Simulation summary

Crystal, Space group, Method, Result
CuAu-ordered AlGaAs₂, -, HSE06 hybrid DFT, computed least direct gap 1.88 eV; computed band gap with spin-orbit coupling 1.71 eV; density 4.46 g/cm³; energy above competing phases 4 meV/atom
Zn₁₅Ni₁₃Mn₂O₃₂H₂, "Cm, #8", r2SCAN+U, density 6.47 g/cm³; energy above competing phases 83 meV/atom